a-InGaZnO₄ at a low density of 5.53 g/cm³, In atom (bonded to 5 O; to 6 O without the defect; 2.42 Å from the defect) at an O vacancy (charge 0; the missing O was bonded to 1 In, 2 Ga and 1 Zn; nearest metals Zn at 1.5 Å, Ga at 1.7 Å, Ga at 2.3 Å, In at 2.4 Å and Ga at 3.7 Å) | r²SCAN (remark: not checked against measurements; a learned potential made the glass; with the core hole its sign may differ) | initial-state In 1s core-level shift (CLS) from the mean In binding energy in the defect-free film: 0.33 eV | change in the atom's initial-state In 1s binding energy on introducing the defect: 0.24 eV